When the etch step CF3I(g) → CF2 (on 1 Al) + F (on 1 Al) + I (on 1 Al), where the CF2 is held only through its F, with no bond from its C to the surface (CF3I breaking its C-I bond) on bare AlN(10-10) (0.93 nm² cell) is calculated with RPBE//r2SCAN+rVV10 (remark: not checked against measurements), the energy change on adsorption of the intact reactant (negative if bound) is -0.49 eV.
When a complex of strontium at the hafnium position and carbon at the oxygen position in monoclinic HfO$_2$ [P2$_1$/c] (charge -2, on the O site with 3 Hf at 2.04 to 2.14 Å, atom: Hf with 6 O at 1.97 to 2.49 Å and 1 C at 2.11 Å, 2.1 Å from the defect) is calculated with PBEsol ΔSCF on r2SCAN geometries (remark: such values missed their lab check, which had only other elements; the frozen core may make Hf's shifts 10 to 20% too large), the ΔE$_B$(Hf 4f) relative to the perfect crystal is -1.28 eV.
We ran G0W0 from r2SCAN + r2SCAN+rVV10 relaxation energies on ruthenium at the aluminum position in ordered Ga$_{0.5}$Al$_{0.5}$Sb [P$\bar{4}$m2] (atomically ordered alloy) (remark: spin-orbit coupling matters here, and is left out; less sure for a partly filled d or f shell; not converged with the cell's size; not checked against measurements) and found that its charge-state transition level (1+/0) referenced to the VBM is 0.63 eV.
When OH(ads) on N(CH$_3$)$_2$-precovered Mo(110) with a N(CH$_3$)$_2$ areal density of 4.5 × 10^14 cm⁻² (cell cross-section 1.12 nm^2) is calculated with r2SCAN+rVV10//rev-vdW-DF2 (remark: the same calculation in rev-vdW-DF2 missed its lab check on clean surfaces), the formation energy (reference species: H$_2$O(g), H$_2$(g)) is -1.23 eV and the adsorption energy penalty vs. the clean surface (positive = weaker binding) is 0.33 eV.
We ran RPBE on a single Ru adatom at an A step (square microfacet) of Ru(0001) whose edge carries W in every third site (remark: the same calculation in r2SCAN+rVV10 missed its lab check on barriers; the added element's arrangement is assumed) and found that its energy barrier for adatom hops across the upper terrace is 0.647 eV, its E$_d$ for hopping along the lower side of the step edge is 1.242 eV, its barrier for adatom descent by rolling over the step edge, from the upper-edge site is 0.847 eV, its additional step-edge barrier for hopping down, taken as descent saddle energy minus terrace saddle energy is -0.029 eV, its energy barrier for an adatom at the upper step edge to descend by exchange with a step-edge atom is 0.670 eV and its excess energy of the exchange-descent transition state over the terrace-diffusion transition state is -0.206 eV.
We ran rev-vdW-DF2 on solid Au(PCl3)Cl (molecular crystal, space group P21/c, 4 formula units per primitive cell) (remark: this method missed its lab check on differences between like compounds) and found that its ΔZPE of sublimation is -1.7 kJ mol⁻¹.
We ran r2SCAN+rVV10 on the reaction OH(surface) + HF(g) → F(surface) + H2O(g) on Si(111) with each top Si singly capped by OH, 5.2 OH per nm² of which are replaced by F (1.15 nm^2 surface supercell) (remark: this method missed its lab check on metals) and found that its mean energy of reaction for building up this coverage from zero is -0.32 eV and its mean ΔE$_{rxn}$ from 2.6 nm⁻² up to this coverage is -0.31 eV.
When complex of one oxygen vacancy and 2 hydrogen atoms near the a-La$_2$O$_3$/a-SiO$_2$ interface (a-SiO$_2$ side of interface 1, d = 1.6 Å) is calculated with HSE (remark: one site in one model), the net spin magnetic moment in charge state +1 is 1 μB and the maximum Hirshfeld spin moment on a single atom (Si), charge state +1 is 0.67 μB.
We ran rev-vdW-DF2 on the reaction AlCpI* → Al(Cp)* + I* on Al-terminated NiAl(100) and found that its transition-state Al–I bond length for the bond being broken is 3.15 Å, its rigid-slab imaginary frequency at the first-order saddle point, given as a positive number is 25 cm^-1, its net Bader charge of the adsorbate at the transition state is -3.11 e and its ΔZPE‡ (forward) is -0.01 eV.
When the metal atom (of those within 4 Å) whose 1s level changes most at an O vacancy (charge +2) in a-InGaZnO$_4$ (cooling rate 3 K/ps) is calculated with HSE06 on r2SCAN geometries (remark: such values missed their lab check, which had only other elements; a learned potential made the glass; some sites include a lasting rearrangement of the glass), the mean abs(C_Q) of ¹¹⁵In bonded to 6 O (3 sites) is 241 MHz.
When NH$_4$⁺-assisted cleavage by F⁻ of the Ge–Si bond in a GeH(SiH$_3$)$_2$-SiH$_3$ cluster representing SiGe in water (adduct-free direct pathway, 1 M etchant as a preformed complex, 3 added explicit waters) is calculated with ωB97M-V/C-PCM//B3LYP-D4 (remark: this method missed its lab check; the change with temperature is unreliable; ωB97M-V's barriers for Ge and SiGe are far above those from measured etch rates), the log10(k$_{Eyring}$/s⁻¹) per bond at 80 °C with 1 mol/L pre-associated etchant is -14.8.
We ran transition-state theory on r2SCAN+rVV10 on a single Mn adatom on Au(111) (remark: this method missed its lab check on barriers; the prefactor is assumed, and may be tenfold off) and found that its exchange rate per path with a surface atom at 25 °C is 89 s⁻¹, its exchange rate per path with a surface atom at 100 °C is 11000 s⁻¹, its exchange rate per path with a surface atom at 250 °C is 2.7e+06 s⁻¹ and its exchange rate per path with a surface atom at 400 °C is 5.7e+07 s⁻¹.